First-principles data

A sheet of Hf3S3TeSe2 was studied in revTPSS (remark: doubtful: it includes the strain energy of another functional's geometry), where its alloy formation energy referenced to the corresponding HfSTe and HfSSe sheets equals 2.657 meV/atom.